{"compound": "FeCo3PdNi3", "space_group": "P-4m2", "system": "+1.2% uniaxial strain along [001]", "method": "PW91", "mean density of states in a window of roughly ±0.2 eV centred on E_F [states/eV per atom]": 1.117, "spin polarization near E_F [%]": -69.53, "largest atomic spin magnetic moment [Bohr magnetons]": 2.620}